Simulation summary

## Fe2Ni2O (Cmmm)
GGA-PBEsol results
mean atomic volume: 10.6 Å³ per atom

## InAlO₃ (I4/mcm)
vdW-DF-cx results
calculated smallest valence-to-conduction band gap at the same k-point: 0.688 eV